With r2SCAN meta-GGA, we obtain for Rh4SrB (P6/mmm) a Re ε_r at 633 nm wavelength of -6.8 and an imaginary part of the dielectric function at 633 nm of 23.